Compound; Symmetry; Functional; Result
B2 FeRh; Pm-3m; r²SCAN; "Fe RMS displacement per axis at 298 K 0.069 angstrom; Rh RMS displacement per axis at 298 K 0.067 angstrom"
Ag2AsNa4P; Amm2, No. 38; r²SCAN; "Na RMS displacement per axis at 298 K 0.159 angstrom; Ag RMS displacement per axis at 298 K 0.124 angstrom; As RMS displacement per axis at 298 K 0.115 angstrom; P RMS displacement per axis at 298 K 0.118 angstrom"
perovskite F3MnTl; -; r2SCAN+U; "Tl RMS displacement per axis at 298 K 0.146 angstrom; Mn RMS displacement per axis at 298 K 0.087 angstrom; F RMS displacement per axis at 298 K 0.146 angstrom"
Ag2Ge2Nd; I4/mmm, No. 139; r²SCAN; "Nd RMS displacement per axis at 298 K 0.087 angstrom; Ag RMS displacement per axis at 298 K 0.104 angstrom; Ge RMS displacement per axis at 298 K 0.091 angstrom"
Ag2P2O7; C2/c; r²SCAN; "Ag RMS displacement per axis at 298 K 0.104 angstrom; P RMS displacement per axis at 298 K 0.088 angstrom; O RMS displacement per axis at 298 K 0.117 angstrom"
Ag3NbSe2Te2; Cmm2, No. 35; r2SCAN+rVV10; "Ag RMS displacement per axis at 298 K 0.169 angstrom; Nb RMS displacement per axis at 298 K 0.109 angstrom; Te RMS displacement per axis at 298 K 0.143 angstrom; Se RMS displacement per axis at 298 K 0.140 angstrom"
BaSn2VF8; P-1; r2SCAN+U; "Ba RMS displacement per axis at 298 K 0.126 angstrom; Sn RMS displacement per axis at 298 K 0.112 angstrom; V RMS displacement per axis at 298 K 0.100 angstrom; F RMS displacement per axis at 298 K 0.140 angstrom"
La3Au3Bi4; I-43d; r2SCAN+rVV10; "La RMS displacement per axis at 298 K 0.091 angstrom; Au RMS displacement per axis at 298 K 0.104 angstrom; Bi RMS displacement per axis at 298 K 0.088 angstrom"
AgCd2GaTe4; I-42m, No. 121; r2SCAN+rVV10; "Ag RMS displacement per axis at 298 K 0.176 angstrom; Cd RMS displacement per axis at 298 K 0.153 angstrom; Ga RMS displacement per axis at 298 K 0.125 angstrom; Te RMS displacement per axis at 298 K 0.129 angstrom"
CaO; P63/mmc, No. 194; r²SCAN; "Ca RMS displacement per axis at 298 K 0.071 angstrom; O RMS displacement per axis at 298 K 0.078 angstrom"
TiGeTe6; C2/m; r2SCAN+rVV10; "Ti RMS displacement per axis at 298 K 0.099 angstrom; Ge RMS displacement per axis at 298 K 0.114 angstrom; Te RMS displacement per axis at 298 K 0.122 angstrom"
Cl15CoZr6; Im-3m, No. 229; r²SCAN; "Co RMS displacement per axis at 298 K 0.080 angstrom; Zr RMS displacement per axis at 298 K 0.097 angstrom; Cl RMS displacement per axis at 298 K 0.130 angstrom"
AlO4Ta; Pnc2, No. 30; r²SCAN; "Al RMS displacement per axis at 298 K 0.066 angstrom; Ta RMS displacement per axis at 298 K 0.054 angstrom; O RMS displacement per axis at 298 K 0.067 angstrom"
SrGa2Te2Se2; Cccm; r2SCAN+rVV10; "Sr RMS displacement per axis at 298 K 0.130 angstrom; Ga RMS displacement per axis at 298 K 0.112 angstrom; Te RMS displacement per axis at 298 K 0.113 angstrom; Se RMS displacement per axis at 298 K 0.113 angstrom"
BaBiPtO6; P312; r²SCAN; "Ba RMS displacement per axis at 298 K 0.106 angstrom; Bi RMS displacement per axis at 298 K 0.090 angstrom; Pt RMS displacement per axis at 298 K 0.084 angstrom; O RMS displacement per axis at 298 K 0.114 angstrom"
Ni3Sn4; R-3m, No. 166; r²SCAN; "Ni RMS displacement per axis at 298 K 0.083 angstrom; Sn RMS displacement per axis at 298 K 0.082 angstrom"